Computed values

Crystal, Symmetry, Case, Functional, Remark, Result
β-Si3N4(0001) with 6.0 NH2/nm² and 6.0 NH/nm², -, "band of the antisymmetric Hf-N stretch of NH2 bonded to Hf (mixed with the rock of NH2 bonded to Hf; the lower in wavenumber of 2 such; one mode per cell) at the reacting site after the step N-H* + N-Hf(NH2)3* → (N)2Hf(NH2)2* + NH3 (earlier: HfCl4 binds at N-H and loses Cl as HCl, then NH3 replaces the grafted group's Cl with NH2, releasing HCl (three times)), slab model with a cell area of 1.5 nm²", PBEsol, such values missed their lab check in r2SCAN+rVV10; the product may have lower forms, ω_harm 483 cm^-1
the aqueous cleavage of the Si-N bond of SiF3-NHSi(CH3)3 (a cluster model of SiCN) by HF with H3O⁺, -, "3 further explicit waters, etchant at 1 mol/L, its parts already together, associative path", ωB97M-V/SMD//B3LYP-D4, "this method missed its lab check; no saddle was found, so a constrained structure stands in for it", electronic energy of the first transition state (Si–F bond formation with hydrogen transfer) with respect to the isolated reactants -19.9 kJ/mol
h-boron nitride, -, "vacant N site next to an Al substitutional on B (Va_N–Al_B), at the measured lattice, charge 0, spin 1/2, about C2 symmetry, nucleus: N with 2 B at 1.41 to 1.43 Å and 1 Al at 1.79 Å, 2.9 Å from the atom with the most spin, mean of 2 alike", PBEsol on HSE06 geometries, -, a_iso(¹⁴N) 2.57 MHz; nitrogen-14 anisotropic hyperfine parameter (A∥ − a)/2 0.63 MHz; ¹⁴N NQCC -1.34 MHz; N↑ − N↓ in the atom's Voronoi cell 0.010 electrons
cubic Y2O3, Ia-3, "N on O's site next to a vacancy of O, charge +1, C1 symmetry, local vibrational mode: the only one, mainly a stretch of Y-N", PBEsol at r2SCAN's lattice, "its lab check passed, but had no case like this", harmonic vibrational wavenumber 647 cm^-1
additional beryllium atom in the amorphous Ta39Al14N47 matrix, -, "largest interstitial voids as initial sites, relaxed, arithmetic mean over sites", r2SCAN, not checked against measurements; a learned potential made the glass, solution energy referenced to bulk Be 0.38 eV
dissociation of adsorbed Co(CH2CHCH2)(CO)3 into adsorbed Co(CH2CHCH)(CO)3 and H on CH3-precovered Co/Si-terminated CoSi(100) (5.1 CH3/nm²), -, periodic surface cell of 1.56 square nanometres, RPBE//rev-vdW-DF2, -, "transition-state energy relative to the gas-phase reactant 1.55 eV; transition-state energy relative to that on the clean surface, both referenced to the gas phase 1.44 eV"
amorphous Ga-Zn oxide (Ga:Zn = 1:5), -, "Zn atom (bonded to 4 O; 3.40 Å from the defect) at interstitial H (charge -1; as H on metal; nearest metals Zn at 1.7 Å, Ga at 1.8 Å, Zn at 2.2 Å, Zn at 3.0 Å and Zn at 3.1 Å)", LAK on r2SCAN geometries, such values missed their lab check; a learned potential made the glass; usually not the lowest form at this charge, QCC C_Q for Zn-67 27.5 MHz
"As-doped HfS2 (P3̅m1), 2.08% As_S, 6.2×10²⁰ cm⁻³", -, "layered bulk, periodic dopants (q = 0), undoped r2SCAN+rVV10 cell, w/o SOC", TASK on r2SCAN+rVV10 geometries, not checked against measurements; one dopant per cell can't show mixed charge states, number of delocalized host-band carriers per dopant atom 0.00
"bilayer In2S3 in the α-In2Se3 structure, fourfold sides pointing away from the interface, on the sliding path from AbBcA BaCcB to AbBcA CbAaC stacking", -, "out-of-plane pressure of 1 GPa, stacking labeled bottom to top, anions in uppercase", r2SCAN+rVV10, "not checked against measurements; a layer's own planes slip at some shifts, so it may keep its form only by symmetry", "fixed lattice constant (a = a_monolayer) 3.868 Å; change in the vacuum-to-vacuum electric potential difference, top minus bottom 1.2 mV; switchable out-of-plane polarization P_2D (half the absolute change in dipole per area) 0.005 pC/m; maximum shear stress along the interlayer sliding path 579 MPa"
otherwise adsorbate-free AlN(10-10), -, "reaction OH* + H* → O* + H2(g) (elimination from an adsorbed fragment; the group's H leaves with the other site's H, and its O atom bonds to that site) at two bonded surface atoms (Al-OH and N-H), computational cell spanning 1.23 nm^2", transition-state theory on r2SCAN+rVV10, not checked against measurements; its electronic state is in doubt, common logarithm of the barrier-crossing rate coefficient in s⁻¹ at 1100 °C -4.1; common logarithm of the barrier-crossing rate coefficient in s⁻¹ at 1350 °C -1.5; common logarithm of the barrier-crossing rate coefficient in s⁻¹ at 1600 °C 0.4
pristine GaN(10-10), -, "Cl atom (bonded to Al, and to Ga of the surface) of intact adsorbed AlMe2Cl, surface concentration Γ = 1.01 nm⁻²", r2SCAN ΔSCF on r2SCAN+rVV10 geometries, "not checked against measurements; at best metastable, as a reacted form is lower", core-level Cl 2p3/2 binding-energy shift relative to Cl bonded to Al in gaseous AlMe2Cl -0.97 eV; initial-state part of the Cl 2p3/2 shift (relative to Cl bonded to Al in gaseous AlMe2Cl) 0.85 eV; final-state (screening) part of the Cl 2p3/2 shift (relative to Cl bonded to Al in gaseous AlMe2Cl) -1.82 eV
gaseous Si(N(CH3)2)(OCH3)3, -, -, ωB97X-D3(BJ), -, net dipole moment 0.97 D